formula, space group, system, experimental value, method, remark, result
Hf2Mo3C5, R-3m, +3% biaxial strain in the (0001) plane, -, GGA-PBEsol, -, average DOS within approximately ±0.2 eV of the Fermi level 0.391 states/eV per atom; E_strained − E_unstrained 23.18 meV/atom; average in-plane stress (σxx + σyy)/2 (tensile > 0) 9.411 GPa
KMn2F5, Imma, -, -, PBE+U, -, magnetic moment 0.0 μ_B/atom
KV4Co3O12, R-3, -, -, PBE+U, -, formation energy -2.0 eV/atom
CuFe, P-6m2, -3% biaxial strain in the (10-10) plane, -, MACE-MPA-0 (machine-learned potential), -, atomic volume 12 Å³/atom
FeCo3PtNi3, P-4m2, -, -, GGA-PBE, -, formation energy 0.0 eV/atom
ordered Hf0.25Ti0.75Si, Pm, +1% biaxial strain in the (001) plane, -, GGA-PBEsol, -, unit-cell parameter a 5.086 angstrom; lattice parameter b 3.690 angstrom; c-axis lattice parameter 6.508 angstrom; density ρ 5.906 g cm⁻³; average nearest-neighbor distance 2.506 angstrom; shortest Ti–X distance (X in the first shell) 2.554 angstrom
ZrSeTe, -, nanosheet, -, GGA-PBE, "doubtful: differences from other cells or methods may come from unequal k-meshes, smearings or other settings", average in-plane Young's modulus of the sheet 48.92 N/m
FeMnNi, Fmm2, "+2% uniaxial strain along [100], other dimensions held", -, GGA-PBE, -, magnetic moment 0.0 μ_B/atom
Zr2TiPdSi4, Pm, -2.4% biaxial strain in the (010) plane, -, r²SCAN, -, average DOS within approximately ±0.2 eV of the Fermi level 0.421 states/eV per atom; E_strained − E_unstrained 11.28 meV/atom; average in-plane stress (σxx + σyy)/2 (tensile > 0) -4.768 GPa
Pd2GeSi, P21/m, "+2.25% uniaxial strain along [010], other dimensions held", -, GGA-PBE, -, average nearest-neighbor distance 2.485 angstrom; shortest Pd–X distance (X in the first shell) 2.448 angstrom; largest Pd–ligand distance in the first coordination shell 3.155 angstrom
xifengite (Fe5Si3), -, -, "saturation moment per atom 0.606 μB (D8_8 (Mn5Si3 type), 0 K)", GGA-PBEsol, -, magnetic moment 0.9 μ_B/atom
NbReS3Te, P3m1, -, -, PBE+D3(BJ), -, density ρ 7.419 g cm⁻³; average nearest-neighbor distance 2.480 angstrom; unit-cell parameter a 3.279 angstrom; c-axis lattice parameter 12.09 angstrom; average Nb-site bond length (6 nearest neighbors) 2.460 angstrom
Ga2Sb2SeTe5, Pm, -, -, PBE+D3(BJ), -, computed band gap Eg 0.0 eV
Ti2IrPdSi4, Pm, -, -, GGA-PBE, -, atomic volume 15 Å³/atom
AgCdC12, P6/mmm, -, -, GGA-PBEsol, -, density ρ 3.010 g cm⁻³; average nearest-neighbor distance 1.716 angstrom; unit-cell parameter a 4.255 angstrom; average Ag-site bond length (12 nearest neighbors) 3.280 angstrom
ordered Ga0.75Al0.25N, Cm, +3% uniaxial strain along [001], -, SevenNet-0 (machine-learned potential), -, atomic volume 12 Å³/atom